DFT results

[HSE06@PBE] Ge2N2O [Cmc21], (010) surface, 5.8 Å film: calculated minimum direct band gap = 2.720 eV
[DFT (r2SCAN)] rhombohedral InAlO₃ [R3m]: calculated minimum direct band gap = 2.874 eV
[hybrid DFT (HSE06)] rhombohedral Sb₂Te₃ [R3̄m], two-dimensional structure, 1L: calculated minimum direct band gap = 1.241 eV
[PBE+D3] MgHg4S5 [I-4m2], (100) surface, 4.1 Å film: calculated minimum direct band gap = 1.778 eV